Calculated properties

PtNi2CoAl2 in P4mm
functional: WC
density of states within about 0.2 eV of the Fermi level: 0.848 states/eV per atom
spin polarisation near the Fermi level: -42.66 %
largest spin moment on one atom: 1.204 μB

CrSBr, free-standing 2D crystal, uniaxial ΔL/L$_{0}$ = +2.4% along the in-plane direction orthogonal to a shortest lattice vector
functional: r2SCAN meta-GGA
lattice constant a: 3.525 Å
lattice constant b: 4.866 Å
mean distance to the nearest neighbour: 2.427 Å
height between the outermost atoms: 5.580 Å
shortest distance from Cr to its first shell of neighbours: 2.385 Å
longest distance from Cr to its first shell of neighbours: 2.510 Å

WPtS$_{2}$Se$_{2}$ in P$\bar{3}$m1, no. 164
functional: DFT (PBE)
remark: doubtful: it includes the strain energy of another functional's geometry
formation energy: -0.30 eV/atom

Nb$_{3}$MoO$_{8}$ in Cmmm, no. 65
functional: PET-OMat-S (machine-learned potential)
lowest optical phonon at the zone centre (negative if imaginary): 88.29 cm⁻¹

Ni$_{4}$Ti$_{4}$Ge$_{7}$ in I4/mmm, no. 139
functional: DFT (PBE)
largest spin moment on one atom: 0.000 μB

alpha-quartz SiO$_{2}$ in P3$_{2}$21, no. 154, +0.5% (0001) biaxial strain
functional: DFT (PBEsol)
lattice constant a: 4.972 Å
lattice constant c: 5.438 Å
density: 2.571 g/cm³
mean distance to the nearest neighbour: 1.621 Å
shortest distance from Si to its first shell of neighbours: 1.621 Å
longest distance from Si to its first shell of neighbours: 1.624 Å
experiment: unstrained SiO2 (quartz, P3121): density = 2.66 g/cm³ (amethyst variety); unstrained SiO2 (α-quartz, P3121): a = 4.913, c = 5.405 Å

MoIrSiGe in Pmm2, no. 25, at 6 gigapascals
functional: r2SCAN meta-GGA
longest distance from Si to its first shell of neighbours: 3.057 Å
change in volume: -2.381 %

Si$_{2}$CO$_{6}$ in C2, no. 5
functional: optB88-vdW
elastic Debye temperature: 674.4 K